We ran HSE06-D3(BJ)//r²SCAN+rVV10 with a ωB97M-V cluster correction on the etch step (*O)3SiF + H2O(g) → (*O)2SiF(OH) + *OH (H2O breaking the Si-O back bond; biaxially strained by -4%) on α-cristobalite SiO2(101) slab terminated by 4.9 single Si–OH groups per nm² of surface (1.50 nm² slab model) (remark: r2SCAN+rVV10 missed its lab check on barriers) and found that its forward barrier from the adsorbed state is 1.94 eV, its barrier height relative to the separated reactants is 1.28 eV and its Ea,rev is 1.55 eV.